First-principles data

Fe3GaC (Pm-3m) by GGA-PBE -> ρ_calc 7.786 g/cm3, mean nearest-neighbour distance 2.036 angstrom, a 3.760 angstrom, mean distance between the iron site and the 2 closest atoms 1.880 angstrom
monoclinic Ge3Si3N8 (Pm, monoclinic), pressurized to 2 GPa by GGA-PBEsol -> maximum first-shell Ge–neighbour separation r_max 1.852 angstrom, ΔV/V0 -0.922 %